{"compound": "FeNi3I4Br4", "system": "sheet", "method": "PBEsol", "remark": "doubtful: the cell and its end members may not have kept one structure", "ΔE_mix vs. isostructural 2D NiIBr and 2D FeIBr [meV per atom]": 5.488}